Simulation summary

We ran optB88-vdW on rev-vdW-DF2 geometries on an ordered monolayer of the phosphonic acid C8H19O3P (R-PO(OH)2 → RPO3* + H2, R = octyl) on pristine Au(111) (molecular coverage 3.43 nm⁻², 1 per periodic cell) (remark: not checked against measurements; noisy by about 0.05 eV; without the herringbone reconstruction) and found that its surface work function prior to functionalisation is 5.49 eV. We ran r²SCAN-D4//ωB97X-D3(BJ) on the gas-phase dissociation CFClBrI → CFClBr + I (remark: not checked against measurements) and found that its energy required to break the bond at T = 0 K is 1.70 eV. When an ordered alloy formed by replacing 1 out of every 16 Si atoms with B in elemental silicon [Fd-3m] (F-43m Si15B cell, zero net charge, [111] tensile loading, transverse and shear stresses relaxed) is calculated with r2SCAN meta-GGA (remark: on a k-mesh that may miss the band edges), the calculated band gap at 0% tensile strain (highest occupied to lowest unoccupied level, zero if the solute adds carriers) is 0.00 eV, the calculated band gap at 1% tensile strain (highest occupied to lowest unoccupied level, zero if the solute adds carriers) is 0.00 eV, the calculated band gap at 2.5% tensile strain (highest occupied to lowest unoccupied level, zero if the solute adds carriers) is 0.00 eV, the calculated band gap at 5% tensile strain (highest occupied to lowest unoccupied level, zero if the solute adds carriers) is 0.00 eV, the calculated band gap at 7.5% tensile strain (highest occupied to lowest unoccupied level, zero if the solute adds carriers) is 0.00 eV and the calculated band gap at 10% tensile strain (highest occupied to lowest unoccupied level, zero if the solute adds carriers) is 0.00 eV. When the asymmetric 21.8° grain boundary (1 -5 3)/(1 -17 5) (Σ21) in bcc W is calculated with r2SCAN meta-GGA, the area-normalized excess volume is 0.28 angstrom and the shortest tungsten-tungsten distance is 2.46 angstrom. We ran HSE06 on r²SCAN geometries on the mixed threading dislocation in indium mononitride [P63mc] (Burgers vector 1/3⟨11-23⟩, line along [0001], glide plane (1-100), core structure: 5/7 ring, dipole array with cores 21 Å apart) (remark: this method missed its lab check; the cell has little or no gap, so it may not be converged; an electronic state is unsure; bands overlap or are partly filled) and found that its highest occupied level relative to the bulk VBM (bulk band gap 0.68 eV) is 0.46 eV and its lowest unoccupied level relative to the bulk VBM (bulk band gap 0.68 eV) is 0.54 eV. When the gas-phase dissociative ionization e⁻ + GeH2(NHMe2) → GeH2 + HNMe2⁺ + 2 e⁻ is calculated with B2GP-PLYP-D3(BJ)//ωB97X-D3(BJ) (remark: not checked against measurements), the thermodynamic threshold (T = 0 K) is 9.42 eV. We ran r2SCAN meta-GGA on an N atom (bonded to 5 Ti at 2.10 to 2.20 Å; in the electrode's outer plane) in a stack of amorphous SiO2 layer between (001)-oriented TiN electrodes with an additional 1.7 oxygen atoms per square nanometre (remark: one small model of the interface) and found that its topological (Bader) charge of N in the ground state is -1.73 e. When a freestanding (110) thin film (t = 0.67 nm) of elemental rhodium [Fm-3m] (5 layers of atoms, upper face decorated with ordered fluorine adatoms at an areal density of 9.8 nm⁻²) is calculated with PBEsol on rescaled r²SCAN geometries (remark: functionals differ widely on its moments), the density of states at the Fermi energy per conductor atom is 1.84 states/(eV atom). When CoH(PF3)2* dissociation to Co(PF3)2* + H* on the CoSi(100) surface exposing both Co and Si is calculated with harmonic transition-state theory on optB88-vdW//rev-vdW-DF2 (remark: the same calculation in rev-vdW-DF2 missed its lab check on barriers), the log10(kf/s⁻¹) at 200 °C is 9.1, the log10(kf/s⁻¹) at 300 °C is 9.9 and the log10(kf/s⁻¹) at 400 °C is 10.4. We ran r²SCAN-D4//ωB97X-D3(BJ) on the gas-phase dissociative ionization e⁻ + SiH2(NH2) → SiH2 + NH2⁺ + 2 e⁻ (remark: not checked against measurements) and found that its thermodynamic threshold (T = 0 K) is 14.72 eV. We ran ωB97M(2)//PBE0-D3(BJ) on the gas-phase reaction TiI4 + H2S → TiI3(SH) + HI (remark: not checked against measurements) and found that its ΔrH(298 K) is 56.7 kJ mol⁻¹. We ran PBEsol on rescaled r²SCAN geometries on a free-standing 1.12 nm thick (111) film of CoSi2 [Fm-3m] (11 atomic layers, both faces Si-terminated and cut 1.53 Å above the next Si layer, 300 K, current along [1-21]) (remark: not checked against measurements) and found that its ballistic electrical conductance per unit width with a rigid -0.2 eV shift of the Fermi level is 11.9 G₀/nm, its ballistic electrical conductance per unit width with a rigid -0.1 eV shift of the Fermi level is 10.8 G₀/nm, its ballistic electrical conductance per unit width with a rigid +0.1 eV shift of the Fermi level is 10.7 G₀/nm and its ballistic electrical conductance per unit width with a rigid +0.2 eV shift of the Fermi level is 10.5 G₀/nm. When the reaction Ca-O + H2O → Ca-OH + H-O of one molecule with one Ca-O bond in vitreous CaMgSi2O6 (for one 2.27 Å bond chosen as representative, with 6 O around the Ca under attack and 1 Si plus 2 Ca around the leaving O, at 117° and 135° to the bond) is calculated with PBE0-D3(BJ) on r²SCAN+rVV10 geometries (remark: the same calculation in r2SCAN+rVV10 missed its lab check on reaction energies; a learned potential made the glass; other bonds change too; the search is unsure in glasses with a metal; the attacked bond doesn't fully break), the energy of reaction from the separated gas molecule and glass, negative when energetically favored is 0.54 eV. We ran RPBE ΔSCF on r²SCAN+rVV10 geometries on a C atom (bonded to H, 2 C and Co, and to Ti of the surface; C-C 1.43 Å, C-Co 2.16 Å, C-surface Ti 2.33 Å) of intact adsorbed CoCp2 on clean C54-TiSi2(001) slab (surface coverage 0.64 nm⁻²) (remark: not checked against measurements; the thin slab distorts; the surface is metastable, as it has a lower form; partly dissociated, with a bond stretched by over 18%) and found that its C 1s binding energy shift relative to C bonded to 4 H in gas-phase CH4, with the work function of the adsorbate-free surface added is -2.59 eV. We ran r²SCAN+rVV10 on the reaction O-[C6H11]* + MoCl5 → O-MoCl4* + [C6H11]Cl at a full inhibitor layer of 3-hexyne (bound by hexyne + H* → C6H11*; 2.5 per nm²) on amorphous HfO2 with 6.7 OH per nm² (1.19 nm² cell) (remark: not checked against measurements; one patch of a glass that a learned potential made; the separated products may be too high) and found that its reaction energy to the fully separated products, referenced to the separated reactants is -0.52 eV. When a free-standing 0.52 nm thick (100) film of TaAs [I41md] (3 atomic layers, 300 K, current along [010]) is calculated with RPBE on rescaled r²SCAN geometries (remark: not checked against measurements), the ballistic electrical conductance per unit width with a rigid -0.2 eV shift of the Fermi level is 3.54 G₀/nm, the ballistic electrical conductance per unit width with a rigid -0.1 eV shift of the Fermi level is 3.93 G₀/nm, the ballistic electrical conductance per unit width with a rigid +0.1 eV shift of the Fermi level is 2.89 G₀/nm and the ballistic electrical conductance per unit width with a rigid +0.2 eV shift of the Fermi level is 2.01 G₀/nm.